First-principles data

Task: estimate the r²SCAN result for hexagonal Ti₆Fe₇Zn₅ (#194).
Answer: crystallographic density Dx 6.68 g/cc, formation energy with respect to competing phases 20 meV atom⁻¹, cohesive energy 4.01 eV atom⁻¹ and DOS at the Fermi level 0.49 per eV per atom

Q: What does r²SCAN give for cubic PaN₂ (#225)?
A: The crystallographic density Dx is 10.77 g/cc, the formation energy with respect to competing phases is 296 meV atom⁻¹, the cohesive energy is 6.74 eV atom⁻¹ and the DOS at the Fermi level is 0.63 per eV per atom.

Q: What does r2SCAN+rVV10 give for monoclinic Ti₂SnO₆ (#14)?
A: The crystallographic density Dx is 5.32 g/cc, the formation energy with respect to competing phases is 10 meV atom⁻¹ and the cohesive energy is 6.27 eV atom⁻¹.

Task: estimate the r²SCAN result for orthorhombic LaNbSn₂ (#51).
Answer: crystallographic density Dx 7.13 g/cc, formation energy with respect to competing phases 66 meV atom⁻¹, cohesive energy 4.76 eV atom⁻¹ and DOS at the Fermi level 0.54 per eV per atom

Q: What does r2SCAN+rVV10 give for trigonal Cd₃SeS₂ (#164)?
A: The crystallographic density Dx is 6.38 g/cc, the formation energy with respect to competing phases is 52 meV atom⁻¹ and the cohesive energy is 2.85 eV atom⁻¹.

Task: estimate the r2SCAN+rVV10 result for trigonal CoGaNbS₅ (#164).
Answer: crystallographic density Dx 4.38 g/cc, cohesive energy 4.61 eV atom⁻¹ and DOS at the Fermi level 0.302 per eV per atom

Task: estimate the r²SCAN result for orthorhombic PdCuC (#63).
Answer: crystallographic density Dx 8.44 g/cc, formation energy with respect to competing phases 87 meV atom⁻¹, cohesive energy 5.20 eV atom⁻¹ and DOS at the Fermi level 0.32 per eV per atom

Task: estimate the r²SCAN result for orthorhombic CuSi₃ (#63).
Answer: crystallographic density Dx 3.69 g/cc, formation energy with respect to competing phases 294 meV atom⁻¹, cohesive energy 4.21 eV atom⁻¹ and DOS at the Fermi level 0.15 per eV per atom

Task: estimate the r2SCAN+rVV10 result for trigonal Ga₃MoO₆ (#164).
Answer: crystallographic density Dx 6.32 g/cc, formation energy with respect to competing phases 112 meV atom⁻¹ and cohesive energy 5.20 eV atom⁻¹

Q: What does r2SCAN+U give for CaBiGaO4 (Pbca) (no spin)?
A: The crystallographic density Dx is 5.80 g/cc.

Task: estimate the r2SCAN+rVV10 result for triclinic Sc₃Zr₃Si₂P₄S₂₄Cl (#1).
Answer: crystallographic density Dx 2.71 g/cc, formation energy with respect to competing phases 29 meV atom⁻¹ and cohesive energy 4.64 eV atom⁻¹

Task: estimate the r2SCAN+U result for NiPtGeO5 (Pc).
Answer: crystallographic density Dx 7.00 g/cc and formation energy with respect to competing phases 337 meV atom⁻¹

Task: estimate the r²SCAN result for OsO2 (P42/mnm).
Answer: crystallographic density Dx 11.59 g/cc, cohesive energy 5.65 eV atom⁻¹ and DOS at the Fermi level 0.352 per eV per atom
Experimentally, it has a density of 11.4 g/cm³ (rutile) and a cohesive energy of 5.47 eV per atom (heats of formation).

Q: What does r²SCAN give for hexagonal La₂RhSe (#194)?
A: The crystallographic density Dx is 6.82 g/cc, the formation energy with respect to competing phases is 194 meV atom⁻¹ and the DOS at the Fermi level is 1.08 per eV per atom.

Q: What does r2SCAN+rVV10 give for orthorhombic BeSi₂Sb₂ (#36)?
A: The crystallographic density Dx is 4.39 g/cc, the formation energy with respect to competing phases is 60 meV atom⁻¹ and the cohesive energy is 3.76 eV atom⁻¹.

Q: What does r²SCAN give for cubic YB₃C₃ (#223)?
A: The crystallographic density Dx is 4.72 g/cc, the formation energy with respect to competing phases is 313 meV atom⁻¹ and the cohesive energy is 6.62 eV atom⁻¹.